Simulation summary

formula; symmetry; system; functional; energy relative to the unstrained cell [meV/atom]; uniaxial stress, positive in tension [GPa]
cubic InN (indium mononitride); F-43m; -1.2% axial strain in the [111] direction; PET-MAD-S 1.6+D3(BJ) (machine-learned potential); 1.533; -2.554